Calculated properties

Compound  Theory  Os Hirshfeld charge (first reactant) [e]  H–Ge interatomic distance for the bond undergoing reaction in the second reactant [Å]  Second-reactant Mayer bond order for the H–Ge bond that undergoes reaction
addition reaction OsO4 + GeH4 → OsO2(GeH3O)(OH) in the gas phase  ωB97X-D3(BJ)  0.97  1.53  0.96